Simulation summary

[DD-r2SCAN] InGaZnO4 (P2/m), sulfur atom occupying an oxygen lattice site (S_O), cation-ordered model, O sublattice site surrounded by 2 Ga + 2 Zn at 2.03 Å on average, spin moment 1 μB at charge +1 and 0 μB at charge 0, higher-energy local minimum at charge 0 (remark: one charge is never the lowest (negative U)): (0/+) donor level above the valence band = 1.35 eV, (0/+) donor level below the conduction band = 2.73 eV